We ran DFT (PBEsol) on WTaCuAl5 in P4/mmm and found that its calculated band gap is 0.00 eV.